Computed values

We ran GGA-PBEsol on Li2NiPb [F-43m] and found that its mean linear thermal expansion coefficient at room temperature (full QHA, PBEsol) is 24.1 ppm/°C, its fraction of the positive thermal expansion canceled by negative-Grüneisen modes at room temperature (PBEsol) is 0.0 % and its PBEsol thermal expansion mismatch with 21 × 10⁻⁶/K (average linear coefficient at room temperature) is 0.5 ppm/°C.
When PtSrGe [P2₁3] is calculated with PBEsol with the coupling to phonons, the electronic specific heat coefficient γ is 1.62 mJ/(mol K²).
When AlIrLi₂ [F4̄3m] is calculated with r²SCAN, the total magnetic moment per atom is 0.00 Bohr magnetons per atom.
When KClO₃ [R3m] (gap: G0W0) is calculated with the Bethe-Salpeter equation (on r2SCAN's bands, from G0W0's gap), the calculated excitation energy of the lowest bright exciton (using the G0W0 quasiparticle gap) is 6.58 eV.